Simulation summary

delafossite CuAlO2 (R-3m, no. 166) / derived from r2SCAN, and from the RPA on the lowest face (on RPBE's orbitals, with r2SCAN's relaxation) / RPA Griffith toughness 0.701 MPa √m
CuCd2GaS4 (I-42m, no. 121), V_Cd⁰ / r²SCAN (remark: unsure) / vacancy-induced change in total magnetic moment 0.00 μB
KV3O7 (Pmmn, no. 59) / r2SCAN+U / calculated band gap E_g 0.94 eV
Ti13In3 (Amm2) / r²SCAN / bulk modulus 100 GPa
AgTe5(021) surface (Cmcm, no. 63) / r²SCAN / electron work function 4.72 eV
LiTbS2 (R-3m, no. 166) / r²SCAN / electron density-of-states effective mass 1.14 m₀ / hole DOS mass 2.20 m₀ / minimum interband spacing to the next-higher band over near-edge electron states 3.04 eV / lightest principal electron mass 0.43 m₀ / maximum directional electron effective mass 0.51 m₀ / energy separation between the CBM and the opposite-spin conduction band edge 0.00 eV
Tl2GeTe5(100) surface (P4/mbm, no. 127) / RPBE (remark: relaxed again to a volume 16% larger than its try's) / H adsorption energy (RPBE) 0.61 eV
Hf3ZrN4 (P6_3/mmc, no. 194) / SCAN / cell volume per atom 11.6 Å^3/atom